First-principles data

r²SCAN run on rhombohedral Na3CoCr3Se8 (R-3m, No. 166) finished: shortest Co–Se distance = 2.44 Å, shortest Cr–Se distance = 2.53 Å, shortest Na–Se distance = 2.96 Å
r²SCAN run on tetragonal AgAu14Bi (P4/mmm, No. 123) finished: DOS at the Fermi level (SOC included) = 0.33 per eV per atom
r²SCAN run on MgIn2TiO6 (R3) finished: electron effective mass for density of states calculations = 0.49 m_e, electron effective density of states (Nc) at room temperature = 8.6e+18 cm⁻³, energy separation between the two lowest conduction bands = 0.39 eV, mh* = 4.4 m_e, hole DOS effective mass = 6.4 m_e, effective density of states for holes at room temperature = 4.1e+20 cm⁻³
r²SCAN run on orthorhombic Ce4O4Se3 (Amm2, No. 38) finished: density of states at the Fermi energy = 0.37 per eV per atom
r2SCAN+U run on trigonal Na2BaCoV2O8 (P-3, No. 147) finished: elastic stiffness C15 = -1.3 GPa
r²SCAN run on orthorhombic ScZr2Ni4Ge4 (Immm, No. 71) finished: elastic stiffness C11 = 281 GPa, elastic stiffness C12 = 107 GPa, elastic stiffness C13 = 91.8 GPa, elastic stiffness C22 = 248 GPa, elastic stiffness C23 = 87.2 GPa, elastic stiffness C33 = 304 GPa
r²SCAN run on LaRhPdSn2 (P21/m) finished: interband ε2 at 3 eV = 7.9, interband ε2 at 5 eV = 7.8
r²SCAN run on Tl2NiPd3Se6 (P-3m1) finished: electric field gradient Vzz at Tl = -15.6 ×10²¹ V/m², quadrupole asymmetry parameter for thallium = 0.00, electric field gradient Vzz at Ni = 0.39 ×10²¹ V/m², quadrupole asymmetry parameter for nickel = 0.00, magnitude of the Ni quadrupole coupling constant = 1.53 MHz, highest Ni NQR frequency = 0.767 MHz
r²SCAN run on tetragonal Hf5NbIn2 (I4/mmm, No. 139) finished: mean atomic volume = 21.6 A^3/atom
r²SCAN run on cubic Ba4CuSb3O12 (Im-3m, No. 229) finished: Ba 5d PDOS at EF (states/eV/Ba atom) = 0.001, Cu 3d PDOS at EF (states/eV/Cu atom) = 1.70, Sb 5s PDOS at EF (states/eV/Sb atom) = 0.029, Sb 5p PDOS at EF (states/eV/Sb atom) = 0.011, O 2p PDOS at EF (states/eV/O atom) = 0.024
r2SCAN+U+rVV10 run on triclinic Mn3Sn5Cl16 (P1, No. 1) finished: mean atomic volume = 28.6 A^3/atom
r²SCAN run on orthorhombic Sr5TaN5 (Pbcm, No. 57) finished: electric field gradient Vzz at Ta = -14.9 ×10²¹ V/m², quadrupole asymmetry parameter for tantalum = 0.40, magnitude of the Ta quadrupole coupling constant = 1143 MHz, highest Ta NQR frequency = 241 MHz
r²SCAN run on tetragonal Hf5SnSb2 (I4/mcm, No. 140) finished: ρλ along the worst axis = 38.8 ×10⁻¹⁶ Ω m²
r²SCAN run on tetragonal Y2MgZrO (P4/mmm, No. 123) finished: Bader partial charge averaged over Y sites = 1.03 e, Bader partial charge averaged over Mg sites = 0.63 e, Bader partial charge averaged over Zr sites = -1.10 e, Bader partial charge averaged over O sites = -1.60 e
r²SCAN run on monoclinic W2Ni6Ru (C2/m, No. 12) finished: reflectivity (450 nm) = 63 %, reflectivity (550 nm) = 64 %, reflectivity (633 nm) = 63 %, reflectivity (650 nm) = 63 %
r²SCAN run on rhombohedral Sr3Au2Al7 (R-3m, No. 166) finished: interband ε2 at 3 eV = 12, interband ε2 at 5 eV = 4.3
r²SCAN run on orthorhombic Y3Pt4Sn4 (Immm, No. 71) finished: Y 4d electron count per atom (filled states) = 2.0, centre of gravity of the occupied Y 4d states with respect to the Fermi energy = -2.72 eV, Pt 5d electron count per atom (filled states) = 9.1, centre of gravity of the occupied Pt 5d states with respect to the Fermi energy = -3.43 eV, Sn 5s electron count per atom (filled states) = 1.3, centre of gravity of the occupied Sn 5s states with respect to the Fermi energy = -8.27 eV
r²SCAN run on ScCo6Si6 (P6/mmm) finished: Sc 3d electron count per atom (filled states) = 2.1, centre of gravity of the occupied Sc 3d states with respect to the Fermi energy = -3.20 eV, Co 3d electron count per atom (filled states) = 8.0, centre of gravity of the occupied Co 3d states with respect to the Fermi energy = -2.13 eV, Si 3p electron count per atom (filled states) = 2.9, centre of gravity of the occupied Si 3p states with respect to the Fermi energy = -4.56 eV
r²SCAN run on tetragonal CaRh2Ga2 (I4/mmm, No. 139) finished: mean atomic volume = 18.1 A^3/atom
r²SCAN run on Rh2PtSb (Immm) finished: mean atomic volume = 15.7 A^3/atom
r²SCAN run on rhombohedral Cu4Zn3Ga2 (R-3m, No. 166) finished: Bader partial charge averaged over Cu sites = -0.24 e, Bader partial charge averaged over Zn sites = 0.19 e, Bader partial charge averaged over Ga sites = 0.20 e
r²SCAN run on cubic CsLa3F10 (Fm-3m, No. 225) finished: shear modulus μ = 32.8 GPa, Young modulus = 85.9 GPa, Poisson's ratio σ = 0.31, density = 5.15 g/cm^3, bulk modulus = 75.5 GPa, universal anisotropy factor AU = 0.08
r2SCAN+rVV10 run on tetragonal Na4PoS (I4_1/amd, No. 141) finished: shortest Na–S distance = 2.89 Å, shortest Na–Po distance = 3.13 Å
r²SCAN run on orthorhombic Mg8Zn3Ga2 (Cmmm, No. 65) finished: density of states at the Fermi energy = 0.35 per eV per atom